Simulation summary

compound & symmetry & theory & bulk modulus [GPa] & measured \\
\hline
As4 S15 Sr9 & R3m, no. 160 & r2SCAN+rVV10 & 42 & - \\
ordered VGa$_{0.25}$Al$_{0.75}$ & C2/m, no. 12 & r2SCAN & 113 & - \\
Al11 Cr4 & P$\bar{1}$, no. 2 & r2SCAN & 99 & - \\
Ba2 S3 Y1 & P$\bar{3}$m1, no. 164 & r2SCAN+rVV10 & 62 & - \\
SrRhGeN & P4/nmm & r2SCAN & 107 & - \\
Fe1 Si1 W1 & F$\bar{4}$3m, no. 216 & r2SCAN & 251 & - \\
C24H24O18Yb2 & P-1 & r2SCAN+rVV10 & 29 & - \\
Ag1 Mg6 Pd2 & P$\bar{3}$m1, no. 164 & r2SCAN & 68 & - \\
cerium tetraboride & P4/mbm, no. 127 & r2SCAN & 180 & - \\
Y3Rh2PtIn3 & P-62m & r2SCAN & 108 & - \\
zinc orthovanadate & C2/c, no. 15 & r2SCAN & 92 & Zn3V2O8 (Cmce): bulk modulus = 120 GPa (298 K, X-ray diffraction) \\
Ba1 S3 Sr1 Zn1 & Pnma, no. 62 & r2SCAN+rVV10 & 53 & - \\